First-principles data

an extra Cu atom in amorphous HfO2, Fermi level at mid-gap / r2SCAN (remark: not checked against measurements; a learned potential made the glass) / stable charge state q: 1 e
an extra Li atom in amorphous Ga2O3, Fermi level at mid-gap / HSE06 on r2SCAN geometries (remark: not checked against measurements; a learned potential made the glass) / stable charge state q: 1 e
silicon in Fd-3m, Si-site C impurity at the Frank partial bounding an extrinsic stacking fault, Burgers vector 1/3⟨111⟩, line along ⟨110⟩, fault plane (111), core structure: 5/7 ring, with every atom fourfold, one defect per 15.4 Å of line / HSE06 on r2SCAN geometries (remark: not checked against measurements) / most stable charge state at the dislocation core with the Fermi level at mid-gap: 0.00 e / thermodynamically stable defect charge state in bulk, midgap Fermi level: 0.00 e
an extra Al atom in amorphous TiSi2O6, Fermi level at mid-gap / HSE06 on r2SCAN geometries (remark: not checked against measurements; a learned potential made the glass; the cell was lower at charge +2, which isn't counted) / stable charge state q: 3 e